First-principles data

SrGdAuTe3 [Cmcm] / r2SCAN+rVV10 / m_e* along a 0.29 m0 / electron effective mass along the b axis 0.92 m0 / conduction-band effective mass along c 3.9 m0
Sr3BiAs [Pmmn] / r2SCAN+rVV10 / m_e* along a 0.37 m0 / conduction-band effective mass along c 0.62 m0 / electron effective mass along the b axis 0.75 m0
MgSb2Se4 [C2/m] / r2SCAN+rVV10 / electron effective mass along the b axis 0.16 m0 / electron effective mass in a direction tilted 19 degrees from the c axis 0.28 m0 / electron effective mass at 19° from the normal to the bc plane 0.77 m0
LiSnSbCl6 [P312] / r2SCAN+rVV10 / effective mass of electrons in the (001) plane 1.2 m0 / conduction-band effective mass along c 0.43 m0
C11H7ClO3 [P-1] / r2SCAN+rVV10 / electron effective mass at 7° from the normal to the bc plane 24 m0
Ba2(HF)3(AsF6)(BF4)2F [P6_3/mmc] / r²SCAN / effective mass of electrons in the (001) plane 10 m0 / conduction-band effective mass along c 34 m0
hilgardite-type Eu2B5O9Cl / r²SCAN / electron effective mass along the b axis 0.60 m0 / m_e* along a 0.60 m0 / conduction-band effective mass along c 0.70 m0
C9H17NO3 [P21] / r2SCAN+rVV10 / electron effective mass along a direction 6° from [101] 9.1 m0 / electron effective mass along the b axis 9.2 m0 / electron effective mass along a direction 21° from [10−1] 33 m0
C13H12Cl2O6Zn [P-1] / r2SCAN+rVV10 / conduction-band effective mass at 2° from the a axis 2.1 m0 / m_e* at 14° from the (010) plane normal 39 m0
Pb2ScPaS6 [R3] / r2SCAN+rVV10 / effective mass of electrons in the (001) plane 21 m0 / conduction-band effective mass along c 14 m0
SrTi4O8 [P-1] / r2SCAN+U / electron effective mass along the b axis 0.95 m0 / m_e* at 19° from the ab-plane normal 7.4 m0 / electron effective mass at 21° from the normal to the bc plane 12 m0
Ba3CrN4 [Pnma] / r²SCAN / m_e* along a 1.2 m0 / electron effective mass along the b axis 1.8 m0 / conduction-band effective mass along c 2.0 m0
TiAsO4 [Cm] / r2SCAN+U / electron effective mass along the b axis 3.7 m0 / conduction-band effective mass at 3° from the a axis 4.1 m0 / m_e* at 3° from the ab-plane normal 27 m0
NaSr2IrO6 [P21/c] / r²SCAN / electron effective mass along the b axis 6.3 m0 / m_e* at 12° from the ab-plane normal 7.3 m0 / conduction-band effective mass at 12° from the a axis 16 m0
LiRaYS3 [Cmcm] / r²SCAN / m_e* along a 0.32 m0 / electron effective mass along the b axis 0.60 m0 / conduction-band effective mass along c 0.83 m0
scheelite LiYF4 / r²SCAN / effective mass of electrons in the (001) plane 16 m0 / conduction-band effective mass along c 23 m0
Zr2FeNiSb2 [R3m] / r²SCAN / effective mass of electrons in the (001) plane 1.1 m0 / conduction-band effective mass along c 1.4 m0
FeSeBr7 [Pc] / r2SCAN+U+rVV10 / electron effective mass along a direction 21° from [101] 1.6 m0 / electron effective mass along the b axis 4.6 m0
Ag3In3SnS8 [R-3m] / r²SCAN / effective mass of electrons in the (001) plane 0.36 m0 / conduction-band effective mass along c 0.53 m0
Sr2SnSe3 [C2/c] / r2SCAN+rVV10 / electron effective mass along the b axis 0.087 m0 / conduction-band effective mass along c 1.7 m0 / effective mass of electrons normal to the (100) plane 4.7 m0
K3Au3As2 [R-3m] / r2SCAN+rVV10 / effective mass of electrons in the (001) plane 0.16 m0 / conduction-band effective mass along c 2.2 m0
Sr2ClF3 [P-3m1] / r²SCAN / effective mass of electrons in the (001) plane 0.48 m0 / conduction-band effective mass along c 0.57 m0
LuPS4 [P21/c] / r2SCAN+rVV10 / electron effective mass in a direction tilted 15 degrees from the c axis 0.85 m0 / electron effective mass along the b axis 0.87 m0 / electron effective mass at 15° from the normal to the bc plane 1.9 m0
BaSiS3 [C2/c] / r2SCAN+rVV10 / electron effective mass at 18° from the normal to the bc plane 0.78 m0 / electron effective mass in a direction tilted 18 degrees from the c axis 1.8 m0 / electron effective mass along the b axis 4.3 m0
PrAsO4 [I4_1/a] / r²SCAN / effective mass of electrons in the (001) plane 0.75 m0 / conduction-band effective mass along c 1.6 m0
K4La3PrS8 [R-3m] / r2SCAN+rVV10 / effective mass of electrons in the (001) plane 0.72 m0 / conduction-band effective mass along c 0.78 m0
C24H30N6O6S2 [P-1] / r2SCAN+rVV10 / electron effective mass along a direction 14° from [1−10] 17 m0
Rb3Sr2NpS6 [C2/m] / r2SCAN+rVV10 / electron effective mass along the b axis 2.6 m0 / conduction-band effective mass at 3° from the a axis 6.7 m0 / m_e* at 3° from the ab-plane normal 18 m0
CsPuSe2 [R-3m] / r2SCAN+rVV10 / effective mass of electrons in the (001) plane 6.9 m0
Sr4GaNbO8 [P21/c] / r²SCAN / electron effective mass along the b axis 0.60 m0
CsMg4BiSb2 [P4/mmm] / r2SCAN+rVV10 / effective mass of electrons in the (001) plane 0.33 m0 / conduction-band effective mass along c 0.48 m0
MgZnMnSiO6 [Cmce] / r2SCAN+U / m_e* along a 0.99 m0 / electron effective mass along the b axis 6.6 m0 / conduction-band effective mass along c 10 m0